Calculated properties

Si(110) with adsorbed H covering the rest of the surface, band of the Si-H stretch of SiH bonded to three Si (2 modes per cell) at the reacting site before the step Si2H5* → SiH* + SiH4(g) (at two bonded surface atoms (Si-Si2H5 and Si-H)), cell covering 1.3 square nanometres | r2SCAN+rVV10 (remark: not checked against measurements; this method's intensities are noisy on Si and Ge, and weak ones by twofold or more) | per-cell infrared absorption intensity for light polarized normal to the surface: 13 km/mol